DFT results

monoclinic MoN5Ti4 [C2/m], sulfur-on-nitrogen substitution (next to 2 Mo and 4 Ti), 1 in every 15 substituted
functional: GGA-PBEsol
electronic DOS in a window of about ±0.4 eV centered on the Fermi energy: 0.417 states/eV per atom

CuPt [P4/mmm]
functional: revPBE
bulk modulus B: 178 GPa

orthorhombic ordered Zr0.5Ti0.5PtSi [Pmn21], (100) face, film 5.8 angstroms in thickness
functional: GGA-PBE
mean nearest-neighbour distance: 2.506 angstrom
distance between the top and bottom atomic planes of the slab: 4.178 angstrom
shortest nearest-neighbor distance: 2.342 angstrom

tetragonal CNTi4 [I-4m2]
functional: MACE-MPA-0 (machine-learned potential)
formation energy from the elements: -1.0 eV atom⁻¹

rhombohedral Cu2MoS6Sn [R3], neutral copper vacancy (3-fold site), 30-site supercell
functional: GGA-PBE
electronic DOS in a window of about ±0.4 eV centered on the Fermi energy: 0.418 states/eV per atom

monoclinic ordered In0.5Ga0.5P0.5As0.5 [Cm], (010) face, film 6.2 angstroms in thickness
functional: r²SCAN
E_vac − E_VBM: 5.6 eV

rhombohedral AlCoO3 [R-3], (0001) face, film 4.3 angstroms in thickness
functional: GGA-PBEsol
E_vac − E_VBM: 3.9 eV

rhombohedral AlInO3 [R3m]
functional: r²SCAN
remark: doubtful
direction-averaged hole mass mh (harmonic mean): 1.504 m_0

orthorhombic ordered In0.5Al0.5P0.5As0.5 [Pmm2], tin-on-aluminum substitution, 1 in every 8 substituted
functional: optB88-vdW
remark: doubtful: it includes the strain energy of another functional's geometry
substitution energy E_sub: 2.1 eV

trigonal ordered Si0.5Ge0.5 [P3m1], neutral silicon vacancy, 36-site supercell
functional: GGA-PBE
remark: doubtful
net spin magnetisation per cell: 0.155 μ_B
maximum local spin moment: 0.018 μ_B

tetragonal trisodium vanadate [I-42m], (001) biaxial strain, ε∥ = +2.4%
functional: HSE
theoretical largest spacing between adjacent energy levels near the Fermi level: 5.476 eV
theoretical energy separation between the highest filled and lowest empty states: 5.476 eV

orthorhombic O7TaY3 [Cmcm], zirconium-on-yttrium substitution (8-fold site), Zr doping level: 16.7%
functional: HSE06@PBE
theoretical largest spacing between adjacent energy levels near the Fermi level: 3.550 eV
theoretical energy separation between the highest filled and lowest empty states: 1.110 eV
net spin magnetisation per cell: 0.999 μ_B
maximum local spin moment: 0.492 μ_B

cubic Ag2Au3CuSn2 [Pn-3m]
functional: r2SCAN+rVV10
remark: doubtful: it includes the strain energy of another functional's geometry
excess enthalpy over a mechanical mixture of Fm-3m Cu2AgSn and Fm-3m Au2AgSn: 30.57 meV atom⁻¹

w-BN [P63mc], C substituting for N, 1 in 18
functional: PET-OMat-S+D3(BJ) (machine-learned potential)
substitution energy E_sub: 4.4 eV

tetragonal CGeSi2 [P-4m2]
functional: GGA-PBE
density: 3.812 g/cm³
mean nearest-neighbour distance: 2.084 angstrom
Ge–neighbour distance averaged over the 4 closest atoms: 2.322 angstrom
C–neighbour distance averaged over the 4 closest atoms: 2.004 angstrom

orthorhombic ordered BaSn2.5Ge0.5 [Amm2]
functional: PET-OMAD-S (machine-learned potential)
bulk modulus B: 32 GPa

rhombohedral ordered InP0.5Sb0.5 [R3m], sulfur-on-antimony substitution, 1 in every 7 substituted
functional: GGA-PBE
remark: doubtful: it includes the strain energy of another functional's geometry
substitution energy E_sub: -0.7 eV

InLiO [P4/mmm], F substituting for O, 1 in 8
functional: vdW-DF-cx
substitution energy E_sub: -2.0 eV

monoclinic ordered Mg0.5Cd0.25Zn0.25O [Cm], (010) face, film 5.1 angstroms in thickness
functional: HSE
theoretical smallest direct gap: 3.191 eV

cubic CsO4Cl [F-43m], (001) surface, 4.0 Å film
functional: revTPSS
conduction band minimum below the vacuum level: 1.1 eV

ordered AlTe0.5Se0.125S0.375, freestanding sheet
functional: HSE06@PBE
theoretical Eg: 1.9 eV

monoclinic F10FeGa2Mn [C2/m]
functional: GGA-PBE
average volume per atom: 13 Å^3/atom

hexagonal GeHfO4 [P63mc], neutral oxygen vacancy (site 2 of 2), 36-site supercell
functional: HSE06@PBE
theoretical largest spacing between adjacent energy levels near the Fermi level: 4.941 eV
theoretical energy separation between the highest filled and lowest empty states: 4.941 eV

hafnium dioxide, (001)-cut slab, approximately 13 Å thick
functional: HSE06@PBE
conduction band minimum below the vacuum level: 1.8 eV

monoclinic ordered Hf0.5Ti0.5SeTe [P2/m], freestanding sheet, 1L nanosheet
functional: PBE+D3(BJ)
cleaving energy: 0.5 J/m^2

rhombohedral ordered Sc0.25Al0.5In0.25N [R-3m]
functional: LDA
theoretical Eg: 1.4 eV

trigonal As2BGa [P3m1]
functional: GGA-PBE
average volume per atom: 19 Å^3/atom

rhombohedral Ca3O8P2 [R-3m]
functional: MACE-MPA-0 (machine-learned potential)
formation energy from the elements: -3.0 eV atom⁻¹
experiment: Ca3O8P2 (β (low-temperature form), R3c): formation enthalpy = -984.9 kcal/mol (298 K)

Zn2Ge2AsP3 [C2]
functional: SCAN
remark: doubtful: it includes the strain energy of another functional's geometry
excess enthalpy over a mechanical mixture of I-42d ZnGeAs2 and I-42d ZnGeP2: 3.890 meV atom⁻¹

orthorhombic tridymite (silicon dioxide) [C2221], neutral oxygen vacancy (site 2 of 3), 36-atom cell, Si-rich growth conditions
functional: GGA-PBEsol
defect formation enthalpy ΔHf: 0.6 eV

cubic CsO3Sb [Pm-3m]
functional: r²SCAN
average volume per atom: 14 Å^3/atom

rhombohedral CdPbSSe [R3m], (11-20) face, film 8.2 angstroms in thickness
functional: HSE03
theoretical Eg: 1.8 eV